Computed values

formula, theory, result
Mo(CO) on Mo(110), rev-vdW-DF2, shortest molybdenum-molybdenum bond from adsorbate to surface 2.41 angstrom; nearest surface Mo distance from adsorbate C 2.12 angstrom; nearest surface Mo distance from adsorbate O 2.09 angstrom; intra-adsorbate Mo–C bond length 2.09 angstrom; intra-adsorbate C–O bond length 1.31 angstrom
Mo(NH2) adsorbed on the Mo/N-terminated (001) surface of β-Mo2N, rev-vdW-DF2, shortest molybdenum-molybdenum bond from adsorbate to surface 2.30 angstrom; nearest surface N distance from adsorbate Mo 2.61 angstrom; nearest surface Mo distance from adsorbate N 2.19 angstrom; intra-adsorbate Mo–N bond length 2.11 angstrom; largest N-H bond length inside the adsorbate 1.03 angstrom
surface-bound Mo[(CH3)3CN]2 on Mo3Si(110) with silicon termination, rev-vdW-DF2, "shortest molybdenum-molybdenum bond from adsorbate to surface 2.53 angstrom; nearest surface Si distance from adsorbate Mo 2.60 angstrom; nearest surface Si distance from adsorbate N 1.81 angstrom; r_max(C–C), adsorbate-internal bonds 1.54 angstrom; largest Mo-N bond length inside the adsorbate 1.95 angstrom; largest C-N bond length inside the adsorbate 1.49 angstrom"